Computed values

When the reaction P-O + NH3 → P-NH2 + H-O of one molecule with one P-O bond in phosphosilicate glass with one P to eight Si (modelled as Si32P4O74) (at one 1.57 Å bond picked as typical, with the attacked P bonded to 4 O, and the leaving O to 1 P and 1 Si at an angle of 134° to the bond, with the molecule beside it, before it reacts) is calculated with r²SCAN+rVV10 (remark: the glass is a bond-switching model), the Bader charge of the attacked P is 3.76 e, the Bader charge of the leaving O is -1.59 e, the Bader charge of the molecule's N is -1.19 e and the Bader charge of the transferred H is 0.39 e. When the reaction P=O + NH3 → P(NH2)-OH of one molecule with one P=O bond in BPSG (Si₂₈B₆P₄O₇₅ model, Si:B:P = 14:3:2) (at one 1.46 Å bond picked for a low product, with the attacked P bonded to 4 O, and the double bond's O to 1 P, at the transition state) is calculated with r²SCAN+rVV10 (remark: the glass is a bond-switching model), the Bader charge of the attacked P is 3.72 e, the Bader charge of the double bond's O is -1.42 e, the Bader charge of the molecule's N is -1.46 e and the Bader charge of the transferred H is 0.58 e.